First-principles data

We ran r2SCAN on carbon at an interstitial site in ceria (CeO₂) (remark: this charge state isn't settled) and found that its Bader charge on C for defect charge state q = +4 is 2.26 e, its Bader charge on C for defect charge state q = +3 is 2.19 e and its Bader charge on C for defect charge state q = 0 is 0.67 e. We ran PBEsol on C in place of O in the a-HfO₂ stack between Ti₃AlC(001) electrodes (electrode surface layer at interface 1, local coordination 1×Al + 2×Hf, areal concentration 7.2×10¹³ cm⁻²) (remark: one site in one model; the defect moves or rebonds away from this site) and found that its atoms-in-molecules (AIM) net charge on the carbon atom is -2.43 e. We ran r2SCAN on a substitutional carbon impurity at the germanium site in rutile GeO₂ (space group No. 136) (remark: this charge state isn't settled) and found that its Bader charge on C for defect charge state q = +4 is 2.29 e, its Bader charge on C for defect charge state q = +3 is 2.14 e and its Bader charge on C for defect charge state q = 0 is 2.37 e. We ran r²SCAN+rVV10 on C on Se's site in As2Se3 (space group C2/m) (on the 4i site with 3 As neighbours at a mean 2.64 Å) and found that its Bader charge on C for defect charge state q = 0 is -0.97 e, its Bader charge on C for defect charge state q = -2 is -1.18 e and its Bader charge on C for defect charge state q = -4 is -1.20 e. When a substitutional carbon impurity at the sulfur site in 1T-HfS₂ is calculated with r²SCAN+rVV10, the Bader charge on C for defect charge state q = +2 is -0.98 e, the Bader charge on C for defect charge state q = +1 is -1.15 e and the Bader charge on C for defect charge state q = -2 is -1.73 e. When interstitial C in zinc-blende BP (space group F-43m) is calculated with r2SCAN, the Bader charge on C for defect charge state q = +1 is -2.13 e, the Bader charge on C for defect charge state q = 0 is -2.46 e and the Bader charge on C for defect charge state q = -1 is -2.12 e.